DFT results

CrNb$_2$CN$_2$ (I4/mmm, No. 139) by r²SCAN => E$_f$ -0.83 eV atom⁻¹
Co$_3$Ni$_3$Cu (Cm, No. 8) by HSE06 => magnetization M 1.25 μB/atom
NbV5 (P-3m1), +1% uniaxial strain along [0001] by GGA-PBEsol => average volume per atom 13.8 Å³ per atom
Ni4ZnO8 (R-3m) by GGA-PBEsol => magnetization M 0.13 μB/atom
CrIrTe (Cmcm, No. 63), at 6 GPa by LDA => average volume per atom 17.5 Å³ per atom
LaAu$_2$Li$_2$ (I4/mmm, No. 139), +1.6% biaxial strain in the (001) plane, other dimensions held by r²SCAN => average distance from each atom to its closest neighbor 2.841 Å, min. Li–1NN distance 2.745 Å, longest Li bond length in the first coordination shell 2.883 Å
Mg$_2$HgSSe$_2$ (Cmc2$_1$, No. 36) by r²SCAN => electron effective mass 0.22 m₀
4H-Ge (P63/mmc), +3% shear strain between [11-20] and [1-100] by HSE06 => calculated VBM–CBM gap 0.39 eV
KCdInCl$_6$ (P312, No. 149), on the lattice of RbCdInCl6 by GGA-PBEsol => average distance from each atom to its closest neighbor 2.625 Å, average distance from the K site to its 6 nearest neighbors 3.249 Å
SbS2 (C2/m), started as C2 by LDA => calculated VBM–CBM gap 0.90 eV
Ir8Ni (I4/mmm) by GGA-PBEsol => DOS near E$_F$ (about ±0.2 eV) 1.090 states/eV per atom
NiPt3O8 (P-3m1) by rev-vdW-DF2 => calculated VBM–CBM gap 0.58 eV